Simulation summary

| Compound | Symmetry | Method | Result |
|---|---|---|---|
| Fe5Ga2O10 | C2 | r2SCAN+U | largest atom-resolved magnetic moment 3.95 μ_B; magnetisation μ0M 0.89 T; FM stabilisation energy against the most favourable competing order -133.4 meV per magnetic atom |
| Ag2Ti(BF4)F7 | P-4 | r2SCAN+rVV10 | largest atom-resolved magnetic moment 0.39 μ_B; magnetisation μ0M 0.00 T; FM stabilisation energy against the most favourable competing order -35 meV per magnetic atom |
| LaTh3Co8 | P-4m2 | r²SCAN | magnetic moment per atom 0.71 μB/atom |
| Fe3N3H2 | P-1 | r²SCAN | formation enthalpy 0.00 eV per atom |